Simulation summary

Y<sub>2</sub>Pt<sub>3</sub>Zn [P6<sub>3</sub>/mmc, hexagonal]
functional: DFT-r2SCAN
average net Bader charge per Y atom: 1.70 e
average net Bader charge per Pt atom: -1.21 e
average net Bader charge per Zn atom: 0.22 e

ZrS<sub>2</sub>IBr [P-1, triclinic]
functional: r2SCAN+rVV10
average net Bader charge per Zr atom: 2.06 e
average net Bader charge per S atom: -0.47 e
average net Bader charge per I atom: -0.51 e
average net Bader charge per Br atom: -0.61 e

Sr<sub>2</sub>Rh<sub>3</sub>Sn [R-3m, rhombohedral]
functional: DFT-r2SCAN
average net Bader charge per Sr atom: 1.28 e
average net Bader charge per Rh atom: -0.86 e
average net Bader charge per Sn atom: 0.03 e

TlMn<sub>3</sub>S<sub>5</sub> [P-1, triclinic]
functional: DFT-r2SCAN
average net Bader charge per Tl atom: 0.66 e
average net Bader charge per Mn atom: 1.32 e
average net Bader charge per S atom: -0.93 e

TlCuBr<sub>5</sub> [C2/c, monoclinic]
functional: r2SCAN+U+rVV10
average net Bader charge per Tl atom: 1.11 e
average net Bader charge per Cu atom: 0.77 e
average net Bader charge per Br atom: -0.38 e

Lu<sub>2</sub>Rh<sub>2</sub>O<sub>7</sub> pyrochlore
functional: DFT-r2SCAN
average net Bader charge per Lu atom: 2.24 e
average net Bader charge per Rh atom: 1.67 e
average net Bader charge per O atom: -1.12 e

TbCuSb<sub>2</sub> [P4/nmm, tetragonal]
functional: DFT-r2SCAN
average net Bader charge per Tb atom: 1.57 e
average net Bader charge per Cu atom: -0.10 e
average net Bader charge per Sb atom: -0.74 e

TiSn<sub>6</sub>F<sub>16</sub> [C2/c, monoclinic]
functional: r2SCAN+rVV10
average net Bader charge per Ti atom: 2.53 e
average net Bader charge per Sn atom: 1.63 e
average net Bader charge per F atom: -0.77 e

LiAc<sub>2</sub>Pt<sub>4</sub>Si<sub>3</sub> [P-4m2, tetragonal]
functional: DFT-r2SCAN
average net Bader charge per Li atom: 0.85 e
average net Bader charge per Ac atom: 1.78 e
average net Bader charge per Pt atom: -1.47 e
average net Bader charge per Si atom: 0.48 e

LaPd<sub>2</sub>In<sub>5</sub> [Immm, orthorhombic]
functional: DFT-r2SCAN
average net Bader charge per La atom: 1.57 e
average net Bader charge per Pd atom: -1.03 e
average net Bader charge per In atom: 0.10 e

C13H16N4OS [P-1]
functional: r2SCAN+rVV10
average net Bader charge per C atom: 0.22 e
average net Bader charge per H atom: 0.11 e
average net Bader charge per O atom: -1.21 e
average net Bader charge per N atom: -0.84 e
average net Bader charge per S atom: -0.03 e

Ni<sub>4</sub>Cu<sub>3</sub>Zn<sub>2</sub> [C2/m, monoclinic]
functional: DFT-r2SCAN
average net Bader charge per Ni atom: -0.13 e
average net Bader charge per Cu atom: -0.02 e
average net Bader charge per Zn atom: 0.28 e

BaCuZn [P-6m2, hexagonal]
functional: DFT-r2SCAN
average net Bader charge per Ba atom: 1.15 e
average net Bader charge per Cu atom: -0.69 e
average net Bader charge per Zn atom: -0.46 e

Li<sub>2</sub>BiSbSe<sub>4</sub> [P2/m, monoclinic]
functional: DFT-r2SCAN
average net Bader charge per Li atom: 0.91 e
average net Bader charge per Bi atom: 1.18 e
average net Bader charge per Sb atom: 1.06 e
average net Bader charge per Se atom: -1.01 e

Ba<sub>2</sub>Ru<sub>3</sub>O<sub>10</sub> [C2/m, monoclinic]
functional: DFT-r2SCAN
average net Bader charge per Ba atom: 1.66 e
average net Bader charge per Ru atom: 2.14 e
average net Bader charge per O atom: -0.97 e

Ba<sub>5</sub>SiO<sub>4</sub>Br<sub>6</sub> [C2/c, monoclinic]
functional: r2SCAN+rVV10
average net Bader charge per Ba atom: 1.58 e
average net Bader charge per Si atom: 3.28 e
average net Bader charge per O atom: -1.61 e
average net Bader charge per Br atom: -0.79 e

YScCu<sub>2</sub>Ge<sub>2</sub> [P-3m1, trigonal]
functional: DFT-r2SCAN
average net Bader charge per Y atom: 1.71 e
average net Bader charge per Sc atom: 1.58 e
average net Bader charge per Cu atom: -0.48 e
average net Bader charge per Ge atom: -1.17 e

Nd<sub>3</sub>Mn<sub>4</sub>Sn<sub>4</sub> [Immm, orthorhombic]
functional: DFT-r2SCAN
average net Bader charge per Nd atom: 1.39 e
average net Bader charge per Mn atom: 0.24 e
average net Bader charge per Sn atom: -1.28 e

Nb5Mo4Pd [P4/mmm]
functional: DFT-r2SCAN
average net Bader charge per Nb atom: 0.69 e
average net Bader charge per Mo atom: -0.58 e
average net Bader charge per Pd atom: -1.15 e

BaCaAsF [P4/nmm]
functional: r2SCAN+rVV10
average net Bader charge per Ba atom: 1.57 e
average net Bader charge per Ca atom: 1.32 e
average net Bader charge per As atom: -2.02 e
average net Bader charge per F atom: -0.87 e

delta-WN [P-6m2]
functional: DFT-r2SCAN
average net Bader charge per W atom: 1.50 e
average net Bader charge per N atom: -1.50 e

monoclinic Cm6IrCl11 [C2/m, no. 12]
functional: r2SCAN+rVV10
⟨q<sub>Bader</sub>⟩(Cm): 1.74 e
average net Bader charge per Ir atom: -2.30 e
average net Bader charge per Cl atom: -0.74 e

Mg5Ga4Sn [P4/mmm]
functional: DFT-r2SCAN
average net Bader charge per Mg atom: 1.51 e
average net Bader charge per Ga atom: -1.58 e
average net Bader charge per Sn atom: -1.22 e

wolframite-type ScTaO<sub>4</sub> [P2/c, monoclinic]
functional: DFT-r2SCAN
average net Bader charge per Sc atom: 2.16 e
average net Bader charge per Ta atom: 3.03 e
average net Bader charge per O atom: -1.30 e